Calculated properties

Compound; Case; Theory; Remark; Result
InP (F-43m) with Sb on 6.25% of the P sites (1.2×10²¹ cm⁻³); periodic array of neutral dopants, at the undoped r2SCAN+rVV10 lattice, no spin-orbit coupling; LAK on r²SCAN geometries; not checked against measurements; scattering potential of the dopant for conduction electrons (product of cell volume and r.m.s. matrix element, wave vector change 1.07 Å⁻¹, 0.81 eV from the band edge) 45 eV Å³
heavily doped AlAs (F-43m) with 1.56% substitution of As by Te ([Te] = 3.4×10²⁰ cm⁻³); neutral dopants in a periodic supercell, undoped r2SCAN lattice parameters, without SOC; r²SCAN; not checked against measurements; scattering potential of the dopant for conduction electrons (product of cell volume and r.m.s. matrix element, wave vector change 1.11 Å⁻¹, 0.00 eV from the band edge) 86 eV Å³
GaAs (F-43m) at 6.25% Hf occupancy of the Ga site (1.4×10²¹ Hf atoms per cm³); neutral dopants in a periodic supercell, undoped r2SCAN lattice parameters, without SOC; HSE06 on r²SCAN geometries; not checked against measurements; scattering potential of the dopant for conduction electrons (product of cell volume and r.m.s. matrix element, wave vector change 1.11 Å⁻¹, 0.41 eV from the band edge) 73 eV Å³